Calculated properties

formula; case; functional; remark; result
W(CO)6 adsorbed on OH/H2O-terminated GaN(0001), 3 OH and 1 H2O per 4 top Ga atoms; molecular adsorption, coverage 0.95 nm⁻²; r2SCAN+rVV10; "the slab has an unscreened polarization field; the surface is metastable, as it has a lower form"; "surface deformation energy 0.01 eV; adsorbate contribution to the deformation energy 0.01 eV; adsorbate-slab interaction energy, excluding deformation energies -0.45 eV; Ec^nl contribution to E_ads -0.33 eV"
AsH3 adsorbate on F-modified α-cristobalite SiO2(101) (F: 4.9 nm⁻²); molecular adsorption, coverage 0.61 nm⁻²; r2SCAN+rVV10; -; "surface deformation energy 0.01 eV; adsorbate contribution to the deformation energy 0.00 eV; adsorbate-slab interaction energy, excluding deformation energies -0.25 eV; Ec^nl contribution to E_ads -0.13 eV; zero-point energy change upon adsorption (ΔZPE) 0.02 eV; top harmonic vibrational wavenumber of the adsorbate 2215 cm-1"